Computed values

transition-state theory on r2SCAN+rVV10 (no better than guessing on published processes) run on bare Mo(110) versus amorphous Si3N4 with 4.3 NH2 and 4.3 NH per nm², initial uptake of MoCl5 after the inhibitor aniline (100 Pa; a full layer wherever it stays), precursor at 10 Pa (remark: this method missed its lab check on sticking probabilities; first steps on ideal surfaces, not a film's selectivity; one patch of a glass that a learned potential made; the limits are for a further step that takes 1 s or no time; the slab has a lower form; this approach missed its lab check on selectivity; uptake on Si3N4 may be too high) finished: lower estimate of log10 of the relative uptake rate, Mo(110) vs. Si3N4, at T = 400 °C = -1.7, lower estimate of log10 of the relative uptake rate, Mo(110) vs. Si3N4, at T = 550 °C = -1.8, maximum log10 ratio of uptake rates, Mo(110) over Si3N4, at 400 °C (upper bound) = 0.1, maximum log10 ratio of uptake rates, Mo(110) over Si3N4, at 550 °C (upper bound) = 0.5